DFT results

When rhombohedral PbB2SiO6 (R-3, No. 148) (on the lattice of PbB2GeO6) is calculated with r²SCAN, the static permittivity is 25.
We ran HSE on Ca2PtAuP2 (P-6m2) (+1.5% biaxial strain in the (001) plane) and found that its volume is 21 Å³/atom.
We ran optB88-vdW on Zr6C2O (P-31m) and found that its energy of formation is -1.1 eV/atom.
When trigonal Ag2SnF6 (P-31m, No. 162) is calculated with r²SCAN, the volume is 15 Å³/atom.
We ran r2SCAN+SOC on tetragonal Y8Si5C (I-4, No. 82) and found that its volume is 23 Å³/atom.
We ran GGA-PBEsol on orthorhombic NbB (Pnma, No. 62) and found that its bulk modulus is 279 GPa.
We ran HSE06+D3(BJ) on trigonal ZrSn2S5Se (P3m1, No. 156) and found that its theoretical band gap is 1.3 eV.
We ran r²SCAN on trigonal ZrHfNbN3 (P3m1, No. 156) (-2.25% biaxial strain in the (0001) plane) and found that its volume is 11 Å³/atom.
When rhombohedral La4Ga2Al (R-3m, No. 166) is calculated with r2SCAN+SOC, the energy of formation is -0.4 eV/atom.
We ran r²SCAN on WCo2Al3 (P4/mmm) and found that its volume is 13 Å³/atom.
We ran rSCAN on hexagonal Mg2Si (P-62m, No. 189) and found that its density of states within about 0.2 eV of the Fermi level is 0.197 states/eV per atom.
We ran GGA-PBEsol on orthorhombic Y3LuZr2P6 (Amm2, No. 38) (remark: doubtful: it relaxed to a cell whose proportions differ from the given one's by over 8%) and found that its density of states within about 0.4 eV of the Fermi level is 0.271 states/eV per atom, its shear modulus (Hill average) is 73.52 GPa, its Young's modulus (Hill average) is 180.2 GPa, its highest zone-centre vibration of the computed cell is 338.9 cm⁻¹, its energy of mixing from Y2ZrP3 and Lu2ZrP3 in the I4/mmm structure is 3.238 meV/atom and its Poisson's ratio (Hill average) is 0.226.